{"formula": "Pd2In3Sn", "sg": "Pn-3m, No. 224", "xc": "r2SCAN", "total magnetic moment per atom [μB/atom]": 0.0}
{"formula": "RbHf9N10", "sg": "P-3m1, No. 164", "xc": "r2SCAN", "total magnetic moment per atom [μB/atom]": 0.0}